IrCuCdH6 in C2, monoclinic by r²SCAN -> nearest neighbours (Ir–H) 1.67 Å, nearest neighbours (Cu–H) 1.74 Å, nearest neighbours (Cd–H) 2.15 Å
TiVCr in Imma by r²SCAN -> nearest neighbours (Cr–Cr) 2.40 Å, nearest neighbours (V–Cr) 2.45 Å, nearest neighbours (Ti–Cr) 2.83 Å
Li2CeBr6 in P-31c, trigonal by r²SCAN+rVV10 -> nearest neighbours (Li–Br) 2.74 Å, nearest neighbours (Ce–Br) 2.78 Å
CaPd4Au8 in I4/mmm, tetragonal by r²SCAN -> nearest neighbours (Pd–Au) 2.70 Å, nearest neighbours (Ca–Au) 3.10 Å
CaH4I2O10·4H2O in C2/c, monoclinic by r²SCAN+rVV10 -> nearest neighbours (H–O) 0.97 Å, nearest neighbours (I–O) 1.78 Å, nearest neighbours (Ca–O) 2.37 Å
ScAgGe in P-62m, hexagonal by r²SCAN -> nearest neighbours (Ag–Ge) 2.61 Å, nearest neighbours (Sc–Ge) 2.87 Å
WNi4Pt in F-43m, cubic by r²SCAN -> nearest neighbours (Ni–Ni) 2.32 Å, nearest neighbours (Ni–Pt) 2.72 Å, nearest neighbours (W–Ni) 2.72 Å
CrMn2 in P-3m1, trigonal by r²SCAN -> nearest neighbours (Cr–Mn) 2.66 Å
PrNdO2Cl2 in P4mm, tetragonal by r²SCAN -> nearest neighbours (Nd–O) 2.35 Å, nearest neighbours (Pr–O) 2.37 Å, nearest neighbours (Nd–Cl) 3.10 Å, nearest neighbours (Pr–Cl) 3.10 Å
Hf2Ti3Sn in Fmmm, orthorhombic by r²SCAN -> nearest neighbours (Ti–Ti) 2.67 Å, nearest neighbours (Ti–Sn) 2.79 Å, nearest neighbours (Hf–Hf) 2.92 Å
Rb2K2ZnAs2 in R-3m, rhombohedral by r²SCAN+rVV10 -> nearest neighbours (Zn–As) 2.28 Å, nearest neighbours (K–As) 3.25 Å, nearest neighbours (Rb–As) 3.54 Å
Nd4PdO7 in P-1, triclinic by r²SCAN -> nearest neighbours (Pd–O) 2.03 Å, nearest neighbours (Nd–O) 2.31 Å
VSb2F8 in C2/c, monoclinic by r²SCAN+U -> nearest neighbours (Sb–F) 1.89 Å, nearest neighbours (V–F) 2.07 Å
BaSr2Po3 in P-3m1 by r²SCAN+rVV10 -> nearest neighbours (Sr–Po) 3.42 Å, nearest neighbours (Ba–Po) 3.54 Å
Nd2(CN2)3 in C2/m by r²SCAN -> nearest neighbours (C–N) 1.21 Å, nearest neighbours (Nd–N) 2.44 Å
LaMg3Pd in P21/m by r²SCAN -> nearest neighbours (Mg–Pd) 2.78 Å, nearest neighbours (La–Pd) 2.97 Å
ordered Mg0.8Zn0.2Ga in P4/mmm, tetragonal by r²SCAN -> nearest neighbours (Ga–Ga) 2.69 Å, nearest neighbours (Zn–Ga) 2.77 Å, nearest neighbours (Mg–Ga) 2.90 Å
Nb5Si3N in P63/mcm by r²SCAN -> nearest neighbours (Nb–N) 2.20 Å, nearest neighbours (Nb–Si) 2.64 Å
Sr3Os2O9 in R-3m, rhombohedral by r²SCAN -> nearest neighbours (Os–O) 1.84 Å, nearest neighbours (Sr–O) 2.61 Å
Y2Pd2Ge3 in Cmcm by r²SCAN -> nearest neighbours (Ge–Ge) 2.46 Å, nearest neighbours (Pd–Ge) 2.53 Å, nearest neighbours (Y–Ge) 2.99 Å
NbV2In in P4/mmm by r²SCAN -> nearest neighbours (Nb–V) 2.72 Å, nearest neighbours (V–In) 2.92 Å
Cu3GaSe4 in I-42m, tetragonal by r²SCAN -> nearest neighbours (Cu–Se) 2.38 Å, nearest neighbours (Ga–Se) 2.42 Å
La2Ni3PtGe4 in P-4m2, tetragonal by r²SCAN -> nearest neighbours (Ni–Ge) 2.41 Å, nearest neighbours (Pt–Ge) 2.52 Å, nearest neighbours (La–Ge) 3.19 Å
Zr4MoNi in F-43m by r²SCAN -> nearest neighbours (Zr–Ni) 2.59 Å, nearest neighbours (Mo–Mo) 2.88 Å, nearest neighbours (Zr–Mo) 2.95 Å